Simulation summary

- h-boron nitride, defect pair of beryllium incorporated on the boron sublattice and a vacant nitrogen site, at the measured lattice, charge +1, spin 1/2, about Cs symmetry, nucleus: B with 3 N at 1.40 to 1.48 Å, 2.57 Å from the atom with the most spin, mean of 2 alike: HSE (remark: this charge is never the stable one; in a test radical the isotropic part was over 25% off the all-electron value) ¹¹B isotropic HFCC 7.35 MHz, dipolar hyperfine coupling T of ¹¹B (A∥ = a_iso + 2T) 1.00 MHz